First-principles data

binary-encounter-Bethe (BEB) theory on G0W0 levels//ωB97X-D3(BJ) gives gaseous InHI (name: hydridoiodoindium) (remark: not checked against measurements) an electron energy at the peak of the ionization cross section of 56 eV. binary-encounter-Bethe (BEB) theory on G0W0 levels//ωB97X-D3(BJ) predicts that gaseous SnMeI3 (name: triiodo(methyl)tin) (remark: not checked against measurements) has an electron energy at the peak of the ionization cross section of 54 eV. binary-encounter-Bethe (BEB) theory on G0W0 levels//ωB97X-D3(BJ) predicts that gaseous Sn(O2CH)2 (name: bis(formato)tin) (remark: not checked against measurements) has an electron energy at the peak of the ionization cross section of 86 eV. binary-encounter-Bethe (BEB) theory on G0W0 levels//ωB97X-D3(BJ) predicts that gaseous SeCl4 (name: selenium tetrachloride) (remark: not checked against measurements) has an electron energy at the peak of the ionization cross section of 66 eV.